First-principles data

tetragonal Sc$_2$MnSe$_4$ in No. 141, antimony at the manganese position, substitution level 1/4; LDA (remark: doubtful: the moment doesn't fit the electron count, so bands are partly filled on this k-mesh); M$_{tot}$ per cell 14.34 μ_B; largest local magnetic moment (spin contribution) 4.307 μ_B
orthorhombic WMo$_3$S$_6$Se$_2$ in No. 25, bismuth at the selenium position, substitution level 1/4; PBE (remark: doubtful: the moment doesn't fit the electron count, so bands are partly filled on this k-mesh); M$_{tot}$ per cell 0.886 μ_B; largest local magnetic moment (spin contribution) 0.244 μ_B
Cd4SSe3 in P3m1, Bi substituting for Se (site 2 of 3), 1 in 12; PBEsol (remark: doubtful: the moment doesn't fit the electron count, so bands are partly filled on this k-mesh); M$_{tot}$ per cell 0.668 μ_B; largest local magnetic moment (spin contribution) 0.189 μ_B
rhombohedral Al$_7$P$_2$As$_5$ in No. 160, magnesium at the aluminum position (site 7 of 7), substitution level 1/28; PBE (remark: doubtful: the moment doesn't fit the electron count, so bands are partly filled on this k-mesh); M$_{tot}$ per cell 0.556 μ_B; largest local magnetic moment (spin contribution) 0.064 μ_B
trigonal SnSSe in No. 164, tantalum at the tin position, with 12.5% tantalum; vdW-DF-cx (remark: doubtful); M$_{tot}$ per cell 0.002 μ_B; largest local magnetic moment (spin contribution) 0.002 μ_B
cubic SrTiO3 in Pm-3m, N substituting for O, 16.7% N; SCAN; M$_{tot}$ per cell 1 μ_B; largest local magnetic moment (spin contribution) 0.294 μ_B
BP, neutral vacant phosphorus site in a sheet, supercell size: 32 atoms; PBE; M$_{tot}$ per cell 1 μ_B; largest local magnetic moment (spin contribution) 0.056 μ_B
ZnMnS2 in P3m1, Cu substituting for Mn (site 2 of 2), 12.5% Cu; PBE; M$_{tot}$ per cell 34 μ_B; largest local magnetic moment (spin contribution) 4.088 μ_B
monoclinic YNbO$_4$ in No. 13, neutral vacant niobium site, supercell size: 24 atoms; PBE; M$_{tot}$ per cell 5 μ_B; largest local magnetic moment (spin contribution) 0.911 μ_B
hexagonal ordered W$_{0.5}$Mo$_{0.5}$Se$_2$ in No. 187, iron at the molybdenum position, substitution level 1/4; rev-vdW-DF2; M$_{tot}$ per cell 2 μ_B; largest local magnetic moment (spin contribution) 1.881 μ_B
rhombohedral ordered AlP$_{0.5}$As$_{0.5}$ in No. 160, neutral antisite aluminum on the phosphorus sublattice (site 2 of 2), supercell size: 32 atoms; PBE+D3(BJ) (remark: doubtful: the moment doesn't fit the electron count, so bands are partly filled on this k-mesh); M$_{tot}$ per cell 0.626 μ_B; largest local magnetic moment (spin contribution) 0.236 μ_B
GeSb$_2$Se$_4$, arsenic at the selenium position (next to 3 Sb) in a sheet, in-plane strain ε$_{xx}$ = ε$_{yy}$ = +2.4%, 25% As; PBE+D2 (remark: doubtful); M$_{tot}$ per cell 0.001 μ_B; largest local magnetic moment (spin contribution) 0.000 μ_B
GaAl2As3 in P3m1, neutral As vacancy (next to 3 Al and 1 Ga), 24-atom cell; rSCAN (remark: doubtful: the moment doesn't fit the electron count, so bands are partly filled on this k-mesh); M$_{tot}$ per cell 0.889 μ_B; largest local magnetic moment (spin contribution) 0.062 μ_B
hexagonal ordered In$_{0.5}$Ga$_{0.5}$Se in No. 187, cadmium at the gallium position, substitution level 1/8; PBE+rVV10L (remark: doubtful: the moment doesn't fit the electron count, so bands are partly filled on this k-mesh); M$_{tot}$ per cell 0.518 μ_B; largest local magnetic moment (spin contribution) 0.032 μ_B
hexagonal ZrSiC$_2$ in No. 186, scandium at the zirconium position, with 25% scandium; PBEsol (remark: doubtful); M$_{tot}$ per cell 0.389 μ_B; largest local magnetic moment (spin contribution) 0.156 μ_B
orthorhombic SrSnS$_3$ in No. 62, indium at the tin position, with 12.5% indium; PBEsol (remark: doubtful); M$_{tot}$ per cell 0.154 μ_B; largest local magnetic moment (spin contribution) 0.029 μ_B
orthorhombic ordered Hf$_{0.5}$Ti$_{0.5}$O$_2$ in No. 18, bismuth at the titanium position, substitution level 1/4; PBE (remark: doubtful); M$_{tot}$ per cell 0.161 μ_B; largest local magnetic moment (spin contribution) 0.028 μ_B
GaAlP2 in P-4m2, neutral Al vacancy, 32-atom cell; PBEsol (remark: doubtful: the moment doesn't fit the electron count, so bands are partly filled on this k-mesh); M$_{tot}$ per cell 1.889 μ_B; largest local magnetic moment (spin contribution) 0.160 μ_B
monoclinic Cr$_2$F$_5$ in No. 15, neutral interstitial copper atom, supercell size: 28 atoms; r2SCAN; M$_{tot}$ per cell 29 μ_B; largest local magnetic moment (spin contribution) 3.067 μ_B
HfVO4 in Pmn21, neutral O vacancy (next to 1 V), 24-atom cell; r2SCAN (remark: doubtful: a label or description may not fit the structure that was computed); M$_{tot}$ per cell 6 μ_B; largest local magnetic moment (spin contribution) 1.672 μ_B
orthorhombic Ir$_6$Pt in No. 71, cobalt at the platinum position, with 25% cobalt; r2SCAN (remark: doubtful); M$_{tot}$ per cell 2.313 μ_B
ZnSnO3 in P2/c, Al substituting for Sn, 25% Al; RPBE (remark: doubtful); M$_{tot}$ per cell 0.002 μ_B; largest local magnetic moment (spin contribution) 0.000 μ_B
tetragonal Sr$_2$TiSnO$_6$ in No. 87, neutral vacant strontium site, supercell size: 30 atoms; PBE (remark: doubtful: the moment doesn't fit the electron count, so bands are partly filled on this k-mesh); M$_{tot}$ per cell 0.813 μ_B; largest local magnetic moment (spin contribution) 0.071 μ_B
orthorhombic CrO$_3$ in No. 40, nitrogen at the oxygen position (site 1 of 3), with 16.7% nitrogen; revPBE; M$_{tot}$ per cell 1 μ_B; largest local magnetic moment (spin contribution) 0.281 μ_B
ZrO2 in Ccce, Nb substituting for Zr, under +2% of biaxial strain in the (110) plane, 1 in 8; LDA; M$_{tot}$ per cell 0.998 μ_B; largest local magnetic moment (spin contribution) 0.683 μ_B
monoclinic LaYNb$_2$O$_8$ in No. 5, titanium at the niobium position (site 2 of 2), substitution level 1/4; WC; M$_{tot}$ per cell 0.938 μ_B; largest local magnetic moment (spin contribution) 0.146 μ_B
trigonal ScIn$_2$Al$_3$N$_6$ in No. 157, neutral vacant indium site, supercell size: 36 atoms; PBE; M$_{tot}$ per cell 3 μ_B; largest local magnetic moment (spin contribution) 0.500 μ_B
β-Zr$_2$N$_2$S, neutral interstitial zirconium, supercell size: 40 atoms; PBE (remark: doubtful); M$_{tot}$ per cell 0.174 μ_B; largest local magnetic moment (spin contribution) 0.050 μ_B
hexagonal BN in No. 187, carbon at the nitrogen position (site 2 of 2), substitution level 1/18; PBEsol; M$_{tot}$ per cell 1 μ_B; largest local magnetic moment (spin contribution) 0.176 μ_B
rhombohedral YAlO$_3$ in No. 155, germanium at the aluminum position, substitution level 1/8; PBE; M$_{tot}$ per cell 1 μ_B; largest local magnetic moment (spin contribution) 0.488 μ_B
tetragonal Hf$_2$Ti$_2$VN$_5$ in No. 107, carbon at the nitrogen position (next to 4 Hf and 2 Ti), with 20% carbon; PBE (remark: doubtful); M$_{tot}$ per cell 1.2 μ_B; largest local magnetic moment (spin contribution) 1.097 μ_B
monoclinic Ga$_2$Al$_3$P$_4$As in No. 8, lead at the aluminum position (site 2 of 3), substitution level 1/9; r2SCAN (remark: doubtful); M$_{tot}$ per cell 0.127 μ_B; largest local magnetic moment (spin contribution) 0.015 μ_B